DFT results

When a C atom (in C4H10AlO; bonded to H, O and 2 C) of the adsorbed product of the step O-H* + AlMe2(OiPr) → O-AlMe(OiPr)* + CH4 on SiO2(101) (α-cristobalite, single SiOH: 4.9 nm⁻²) (coverage 0.61 × 10¹⁴ cm⁻²) is calculated with r2SCAN ΔSCF on r2SCAN+rVV10 geometries (remark: not checked against measurements; the product may have lower forms), the C 1s binding energy shift relative to C bonded to H, O and 2 C in gas-phase AlMe2(OiPr) is -0.18 eV, the initial-state part of the C 1s shift (relative to C bonded to H, O and 2 C in gaseous AlMe2(OiPr)) is 0.41 eV and the final-state (screening) part of the C 1s shift (relative to C bonded to H, O and 2 C in gaseous AlMe2(OiPr)) is -0.59 eV.

When a C atom (in C3H7Cl2Si; bonded to 2 H, C and Si) of the adsorbed product of the step Si-H* + Si(nPr)Cl3 → Si-Si(nPr)Cl2* + HCl on 2×1-reconstructed Si(100) slab with both atoms of every dimer singly H-terminated (coverage 0.85 × 10¹⁴ cm⁻²) is calculated with PBEsol ΔSCF on r2SCAN+rVV10 geometries (remark: not checked against measurements; the product may have lower forms), the core-level C 1s binding-energy shift (relative to C bonded to 2 H, C and Si in gaseous Si(nPr)Cl3) is -1.64 eV.

We ran r2SCAN ΔSCF on r2SCAN+rVV10 geometries on a C atom (in C6H15InN; bonded to 2 H and 2 C) of reacted (3-dimethylaminopropyl)dimethylindium (split into C6H15InN (on O) and CH3 (on In)) on bare a-InGaZnO4 surface (coverage 0.86 × 10¹⁴ cm⁻²) (remark: not checked against measurements; one small patch, and a learned potential made the glass; other products may be lower) and found that its core-level C 1s binding-energy shift (relative to C bonded to 2 H and 2 C in gaseous InMe2(dmp)) is 0.46 eV, its initial-state part of the C 1s shift (relative to C bonded to 2 H and 2 C in gaseous InMe2(dmp)) is 1.31 eV and its final-state (screening) part of the C 1s shift (relative to C bonded to 2 H and 2 C in gaseous InMe2(dmp)) is -0.85 eV.

When a C atom (bonded to 2 H, O and C) of intact adsorbed SiMe3(OEt) on bare Ru(0001) (coverage 0.99 per nm²) is calculated with PBEsol ΔSCF on r2SCAN+rVV10 geometries (remark: not checked against measurements; at best metastable, as a reacted form is lower), the core-level C 1s binding-energy shift (relative to C bonded to 2 H, O and C in gaseous SiMe3(OEt), after adding the adsorbate-free surface's work function) is -0.69 eV.

When a C atom (bonded to H and 2 C; one of 4 alike) of intact adsorbed MgCp2 on bare (111)-oriented copper surface (coverage 1.14 × 10¹⁴ cm⁻²) is calculated with r2SCAN ΔSCF on r2SCAN+rVV10 geometries (remark: not checked against measurements; partly dissociated, with a bond stretched by over 18%; at best metastable, as a reacted form is lower), the core-level C 1s binding-energy shift (relative to C bonded to H, 2 C and Mg in gaseous MgCp2, after adding the adsorbate-free surface's work function) is -1.31 eV, the initial-state part of the C 1s shift (relative to C bonded to H, 2 C and Mg in gaseous MgCp2, after adding the adsorbate-free surface's work function) is 1.09 eV and the final-state (screening) part of the C 1s shift (relative to C bonded to H, 2 C and Mg in gaseous MgCp2, after adding the adsorbate-free surface's work function) is -2.40 eV.

We ran r2SCAN ΔSCF on HSE06 geometries on a C atom (bonded to 3 Si at 1.98 to 2.00 Å; 0.0 Å from the defect's centre; 0.4 Å into the amorphous SiO2 from the interface at the Si face (0001) of 4H-SiC) at a C dangling bond (backed by three Si, a C adatom over a second-layer C) (charge 0; spin moment 1 μB; 0.4 Å into the amorphous SiO2 from the interface at the Si face (0001) of 4H-SiC) in a stack of 4H-SiC with a nitrided SiO2 dielectric on its polar faces (remark: atoms' shifts narrowly missed their lab check; one small model of the interface; the mean of any spin-split line; includes this model's interface dipole) and found that its C 1s CLS vs. the mean BE inside defect-free 4H-SiC is 0.43 eV.

We ran PBEsol ΔSCF on r2SCAN+rVV10 geometries on a C atom (in C9H24HfN3; bonded to 3 H and N; C-N 1.46 Å) of the adsorbed product of the step Hf(NEtMe)4 → Hf(NEtMe)3* + NEtMe* on bare monoclinic HfO2(-111) (coverage 0.76 per nm²) (remark: not checked against measurements; the product may have lower forms) and found that its C 1s BE shift with respect to C attached to 3 H and one N in gas-phase tetrakis(ethylmethylamino)hafnium is -0.27 eV.

When Al on Si's site next to a vacancy of C in 4H-SiC (space group P63mc) (4H polytype, charge +1, on the C site with 4 Si at 1.89 Å and the Si site with 4 C at 1.88 to 1.89 Å, atom: C with 3 Si at 1.84 to 1.88 Å and 1 Al at 1.93 Å, 1.9 Å from the defect) is calculated with r2SCAN ΔSCF (remark: such values missed their lab check), the C 1s core-level shift relative to the same site in the perfect crystal is -0.17 eV, the C 1s XPS chemical shift vs. the mean of all carbon sites in the defect-free crystal is -0.19 eV, the C 1s BE shift due to initial-state effects, relative to the same lattice site in the pristine bulk is -0.12 eV and the final-state term of the C 1s CLS (referenced to the equivalent site in the defect-free bulk) is -0.05 eV.

We ran HSE06 ΔSCF on r2SCAN+rVV10 geometries on a C atom (in C6H18N3Sn; bonded to 3 H and N; one of 6 alike) of the adsorbed product of the step O-H* + Sn(NMe2)4 → O-Sn(NMe2)3* + HNMe2 on hydroxylated (0001) slab of wurtzite ZnO (bridging OH: 5.6 nm⁻²) (coverage 0.92 × 10¹⁴ cm⁻²) (remark: not checked against measurements; the slab has an unscreened polarization field; the product may have lower forms) and found that its C 1s binding energy shift with respect to C bound to 3 H and one N in gas-phase TDMASn is -2.00 eV.

When a C atom (in C4HF5, which has no bond to the surface; bonded to H and 2 C) of reacted hexafluorobutadiene (split into C4HF5 (with H from the slab, with no bond to the surface) and HF (with H from the slab, with no bond to the surface)) on TiN(111), with a full layer of O in the places of the next N, and H on one O in three (coverage 1.08 per nm²) is calculated with RPBE ΔSCF on r2SCAN+rVV10 geometries (remark: not checked against measurements; an idealized termination; other products may be lower; a charge-transfer final state, so the main line may lie higher), the core-level C 1s binding-energy shift (relative to C bonded to 2 C and F in gaseous C4F6, after adding the adsorbate-free surface's work function) is -5.61 eV.

We ran RPBE ΔSCF on r2SCAN+rVV10 geometries on a C atom (bonded to H and 2 C, and to Ir of the surface) of intact adsorbed hexafluoroacetylacetone (enol) on 0.25 ML O(fcc)/Ir(111)-(2×2) (coverage 0.98 × 10¹⁴ cm⁻²) (remark: not checked against measurements; a bond of the surface opens) and found that its core-level C 1s binding-energy shift (relative to C bonded to H and 2 C in gaseous Hhfac, after adding the adsorbate-free surface's work function) is -2.07 eV.

We ran HSE06 ΔSCF on r2SCAN+rVV10 geometries on a C atom (in CH3Zn; bonded to 3 H and Zn) of reacted ZnMe2 (split into CH3Zn (on O) and CH3 (on Al)) on bare, unpassivated (0001) surface of the α polymorph of Al2O3 (coverage 0.73 × 10¹⁴ cm⁻²) (remark: not checked against measurements; other products may be lower) and found that its core-level C 1s binding-energy shift (relative to C bonded to 3 H and Zn in gaseous ZnMe2) is -1.58 eV.

When a C atom (in C6H18N3Ti; bonded to 3 H and N; one of 6 alike) of the adsorbed product of the step Ti(NMe2)4 → Ti(NMe2)3* + NMe2* on Mo(110) with one threefold-site O atom per two top-layer Mo atoms (2×1 periodicity) (coverage 0.89 × 10¹⁴ cm⁻²) is calculated with RPBE ΔSCF on r2SCAN+rVV10 geometries (remark: not checked against measurements; the product may have lower forms), the Fermi-referenced C 1s BE plus the adsorbate-free surface's work function, minus the 1s BE of carbon bonded to 3 H and N in gas-phase TDMAT is -0.52 eV.

We ran RPBE ΔSCF on r2SCAN+rVV10 geometries on a C atom (bonded to 3 H and Si; one of 3 alike) of intact adsorbed SiMe3Cl on clean (001) face of TiSi2 in the C54 structure (coverage 0.64 × 10¹⁴ cm⁻²) (remark: not checked against measurements; the thin slab distorts; the surface is metastable, as it has a lower form; at best metastable, as a reacted form is lower; a charge-transfer final state, so the main line may lie higher) and found that its C 1s core-level shift relative to C bonded to 3 H and Si in gas-phase SiMe3Cl (adsorbate-free surface's work function added) is -0.62 eV.

We ran PBEsol ΔSCF on r2SCAN+rVV10 geometries on a C atom (bonded to 3 H and C) of intact adsorbed EtOH on bare (111)-oriented rhodium surface (coverage 1.01 × 10¹⁴ cm⁻²) (remark: not checked against measurements) and found that its core-level C 1s binding-energy shift (relative to C bonded to 3 H and C in gaseous EtOH, after adding the adsorbate-free surface's work function) is -1.08 eV.

When a C atom (bonded to 2 O, and to Ni of the surface) of intact adsorbed CO2 on bare NiAl(110) (coverage 1.08 per nm²) is calculated with r2SCAN ΔSCF on r2SCAN+rVV10 geometries (remark: not checked against measurements; at best metastable, as a reacted form is lower), the ΔBE(C 1s) vs. C bonded to 2 O in gas-phase CO2, after adding the work function Φ of the adsorbate-free surface is -6.13 eV, the initial-state C 1s CLS vs C bonded to 2 O in CO2(g), after adding Φ of the adsorbate-free surface is -0.72 eV and the relaxation contribution to the C 1s chemical shift relative to C bonded to 2 O in the free CO2 molecule, after addition of the adsorbate-free substrate's work function is -5.41 eV.

When a C atom (bonded to 3 H and C; one of 3 alike) of intact adsorbed AlEt3 on amorphous Si3N4 with NH2 and NH surface densities of 4.3 and 4.3 nm⁻², respectively (coverage 0.86 × 10¹⁴ cm⁻²) is calculated with HSE06 ΔSCF on r2SCAN+rVV10 geometries (remark: not checked against measurements; one small patch, and a learned potential made the glass; the surface is metastable, as it has a lower form), the C 1s binding energy shift relative to C bonded to 3 H and C in gas-phase AlEt3 is -2.20 eV.

When a C atom (in C10H9Ru; bonded to H and 2 C, and to Ru of the surface) of reacted RuCp2 (split into C10H9Ru (on Al and Ru) and H (on Ru)) on bare RuAl(110) (coverage 1.00 per nm²) is calculated with RPBE ΔSCF on r2SCAN+rVV10 geometries (remark: not checked against measurements; other products may be lower), the EB(C 1s) + Φ(adsorbate-free surface) − EB(C 1s, C bonded to H, 2 C and Ru in RuCp2 gas) is -1.53 eV.

We ran HSE06 ΔSCF on r2SCAN+rVV10 geometries on a C atom (in C2H6N; bonded to 3 H and N; 1.5 Å above the adsorbate-free surface's top heavy atom) of the adsorbed product of the step SiMe3(NMe2) → SiMe3* + NMe2* on pristine monoclinic ZrO2(-111) (coverage 0.75 × 10¹⁴ cm⁻²) (remark: not checked against measurements; the product may have lower forms) and found that its C 1s BE shift referenced to C attached to 3 H and one N in TMSDMA vapor is -1.20 eV.

When a C atom (bonded to 3 H and Si; one of 3 alike) of intact adsorbed SiMe3Cl on bare MgO(100) (coverage 0.71 per nm²) is calculated with r2SCAN ΔSCF on r2SCAN+rVV10 geometries (remark: not checked against measurements; at best metastable, as a reacted form is lower), the core-level shift (CLS) of C 1s relative to the C atom with 3 H and one Si as nearest neighbors in the free Me3SiCl molecule is -0.73 eV, the initial-state part of the C 1s shift (relative to C bonded to 3 H and Si in gaseous SiMe3Cl) is 0.30 eV and the final-state (screening) part of the C 1s shift (relative to C bonded to 3 H and Si in gaseous SiMe3Cl) is -1.03 eV.

When a C atom (bonded to 2 O and C) of intact adsorbed acetic acid on bare CoSi2(111) slab whose topmost trilayer is Si–Co–Si (coverage 0.91 × 10¹⁴ cm⁻²) is calculated with RPBE ΔSCF on r2SCAN+rVV10 geometries (remark: not checked against measurements; at best metastable, as a reacted form is lower), the C 1s core-level shift relative to C bonded to 2 O and one C in gas-phase AcOH after adding the work function of the adsorbate-free surface is -2.44 eV.